First-principles data

Within DFT-LDA, the (010) surface of TaNbCo2 [P21/m] (3.9 Å film) is found to have a N(E) within ~0.2 eV of EF of 1.121 states/eV per atom.

The (112̄0) surface plane of hexagonal ordered ScTe₀.₅Se₀.₅ [P6̄m2] (5.8 Å slab) was studied in HISS, where its N(E) within ~0.2 eV of EF equals 0.366 states/eV per atom.

Within TM, the (100) surface plane of tetragonal LaAuN [P4/nmm] (7.3 Å slab) is found to have a N(E) within ~0.2 eV of EF of 0.249 states/eV per atom.

Within DFT-LDA, the (101) surface of Ti4VGe3 [I4/mcm] (6.6 Å film) is found to have a N(E) within ~0.2 eV of EF of 1.172 states/eV per atom.

tetragonal Sr₄Mg₅La [P4/mmm] was studied in vdW-DF, where its N(E) within ~0.2 eV of EF equals 0.874 states/eV per atom.

The (111) surface plane of cubic Mn₃Rh [Pm3̄m] (8.2 Å slab) was studied in HSE06 hybrid DFT, where its N(E) within ~0.2 eV of EF equals 0.762 states/eV per atom.

The (101̄0) surface plane of hexagonal WRh₅ [P6̄2m] (8.1 Å slab) was studied in r2SCAN meta-GGA, where its N(E) within ~0.2 eV of EF equals 1.400 states/eV per atom.

Within r2SCAN+rVV10, the (110) surface of LiNi2Si [Fm-3m] (7.7 Å film) is found to have a N(E) within ~0.2 eV of EF of 0.414 states/eV per atom.

The (0001) surface of Hf3ZrIn3 [P63/m] (5.0 Å film) was studied in DFT (PBEsol), where its N(E) within ~0.2 eV of EF equals 0.985 states/eV per atom.

Within r2SCAN meta-GGA, the (100) surface of Pt2Cu5Ge [Pbam] (13.1 Å film) is found to have a N(E) within ~0.2 eV of EF of 0.333 states/eV per atom.

Within DFT (PBEsol), a thin (112̄0)-oriented layer of AlB₂ (thickness of about 8 Å, with substitution of the outermost Al by Cd) is found to have a N(E) within ~0.2 eV of EF of 0.230 states/eV per atom.

The (010) surface of SrAg2InGa [Imm2] (8.9 Å film) was studied in r2SCAN meta-GGA (remark: doubtful), where its N(E) within ~0.2 eV of EF equals 0.357 states/eV per atom.

Within DFT-LDA, the (100) surface plane of orthorhombic W₆Mo [Fmmm] (7.9 Å slab) is found to have a N(E) within ~0.2 eV of EF of 0.864 states/eV per atom.

The (11-20) surface of Pt2Sn3 [R-3c] (10.2 Å film) was studied in DFT (PBEsol), where its N(E) within ~0.2 eV of EF equals 0.485 states/eV per atom.

The (101̄0) surface plane of hexagonal Ta₂PtAl₃ [P6₃/mmc] (13.4 Å slab) was studied in SOGGA, where its N(E) within ~0.2 eV of EF equals 0.505 states/eV per atom.

Ag3Cu2Al3 [P3m1] was studied in DFT (PBEsol), where its N(E) within ~0.2 eV of EF equals 0.317 states/eV per atom.